Computed values

| Crystal | System | Functional | Remark | Infrared intensity (per cell, field normal to the surface) [km/mol] |
|---|---|---|---|---|
| amorphous SiO2 with 4.1 OH per nm² | band of the Si-O stretch of OH bonded to Si (the lower in wavenumber of 2 such; one mode per cell) at the reacting site before the step O-H* + O-Ru(EtCp)* → (O)2Ru* + EtCpH (earlier: Ru(EtCp)(dmpd) binds at O-H and loses dmpd as Hdmpd; dmpd = 2,4-dimethylpentadienyl), 1.5 nm² cell | r²SCAN+rVV10 | not checked against measurements; one small patch, and a learned potential made the glass | 16 |